First-principles data

[HSE] O vacancy near the monoclinic-HfO2(001)/amorphous-SiO2 interface, 0.6 Å into the amorphous SiO2 from interface 1, at a site bonded to 1 Hf + 1 Si (remark: one site in one model; one charge is only metastable; this method missed its lab check; includes rebonding): vertical level above valence band of monoclinic HfO2 (charge -2 to -1) = 4.86 eV, relaxation energy after the vertical transition (charge -2 to -1) = 1.08 eV, mass-weighted displacement ΔQ between the charge states (-1/-2) = 12.0 amu^½ Å